Calculated properties

crystal & case & theory & remark & result \\
\hline
bixbyite Dy$_2$O$_3$ & Zn$_\text{i}$ & DD-RSH-CAM & a lower state may be missing; this method missed its lab check & most positive stable charge 2 e; lowest stable charge state -2 e \\
ZnO:I (P63mc, [I] = 1.2×10²¹ cm⁻³, 2.78% of O sites) & neutral dopants on a regular lattice, r2SCAN cell of the dopant-free crystal, SOC off & HSE06 on r2SCAN geometries & not checked against measurements & penetration of the Fermi level into the conduction band 1.204 eV \\